First-principles data

- SrMnRuO5 (C2): r²SCAN (remark: not an altermagnet, but too close in energy to one to be ranked) spin polarisation of the current along its most favourable direction 0.00 %, largest altermagnetic splitting between spin-up and spin-down bands 0.00 eV, mean altermagnetic band splitting 0.000 eV
- Mn2Pd4As (P-4m2): r²SCAN (remark: not an altermagnet) spin polarisation of the current along its most favourable direction 0.00 %, largest altermagnetic splitting between spin-up and spin-down bands 0.00 eV, mean altermagnetic band splitting 0.000 eV
- CoIr2 (P63mc): r²SCAN spin polarisation of the current along its most favourable direction 0.00 %, largest altermagnetic splitting between spin-up and spin-down bands 0.37 eV, mean altermagnetic band splitting 0.041 eV, energy gain of the most stable altermagnetic configuration over the lowest non-altermagnetic one 12.9 meV per magnetic atom
- Co2Fe6VO8(PO4)3 (Pm): r2SCAN+U (remark: not an altermagnet) spin polarisation of the current along its most favourable direction 0.00 %, largest altermagnetic splitting between spin-up and spin-down bands 0.00 eV, mean altermagnetic band splitting 0.000 eV
- ferrous selenide (FeSe) (P4_2/mnm): r²SCAN spin polarisation of the current along its most favourable direction 0.00 %, largest altermagnetic splitting between spin-up and spin-down bands 0.00 eV, mean altermagnetic band splitting 0.000 eV, energy gain of the most stable altermagnetic configuration over the lowest non-altermagnetic one -3.9 meV per magnetic atom
- gadolinium scandate (GdScO3) (Pnma): r²SCAN (remark: not an altermagnet) spin polarisation of the current along its most favourable direction 0.00 %, largest altermagnetic splitting between spin-up and spin-down bands 0.00 eV, mean altermagnetic band splitting 0.000 eV
- Fe11O16 (P63mc): r2SCAN+U (remark: not an altermagnet) spin polarisation of the current along its most favourable direction 0.00 %, largest altermagnetic splitting between spin-up and spin-down bands 0.00 eV, mean altermagnetic band splitting 0.000 eV
- TiV2O5 (Cc): r2SCAN+U (remark: not an altermagnet) spin polarisation of the current along its most favourable direction 0.00 %, largest altermagnetic splitting between spin-up and spin-down bands 0.00 eV, mean altermagnetic band splitting 0.000 eV
- Mg2V3O8 (P6_3mc): r2SCAN+U (remark: not an altermagnet, but too close in energy to one to be ranked) spin polarisation of the current along its most favourable direction 0.00 %, largest altermagnetic splitting between spin-up and spin-down bands 0.00 eV, mean altermagnetic band splitting 0.000 eV
- CsCr2F6 (Imma): r²SCAN (remark: not an altermagnet) spin polarisation of the current along its most favourable direction 0.00 %, largest altermagnetic splitting between spin-up and spin-down bands 0.00 eV, mean altermagnetic band splitting 0.000 eV
- CaYMn2O6 (Pmc2_1): r²SCAN (remark: not an altermagnet) spin polarisation of the current along its most favourable direction 0.00 %, largest altermagnetic splitting between spin-up and spin-down bands 0.00 eV, mean altermagnetic band splitting 0.000 eV
- Cu3O4 (P2_1/c): r²SCAN spin polarisation of the current along its most favourable direction 0.00 %, largest altermagnetic splitting between spin-up and spin-down bands 0.00 eV, mean altermagnetic band splitting 0.000 eV, energy gain of the most stable altermagnetic configuration over the lowest non-altermagnetic one -8.2 meV per magnetic atom